Simulation summary

| Formula | System | Functional | Remark | ²H C_Q [MHz] | Asymmetry parameter η of the electric field gradient tensor |
|---|---|---|---|---|---|
| reduced-density amorphous InGaZnO₄ (ρ = 5.24 g cm⁻³) | H atom (of a hydroxyl; nearest O at 0.969 and 2.64 Å; its O has Zn at 2.03 Å (which has 4 O), Zn at 2.05 Å (4 O), In at 2.15 Å (5 O)) at an O vacancy holding two H (charge +2; as one H on metal and a hydroxyl; the missing O was bonded to 2 Ga and 1 Zn; nearest metals Ga at 1.8 Å, Zn at 2.0 Å, Ga at 2.7 Å, Zn at 3.1 Å and Zn at 3.6 Å) | DFT-r2SCAN | such values missed their lab check, which had only other elements; a learned potential made the glass | 0.292 | 0.04 |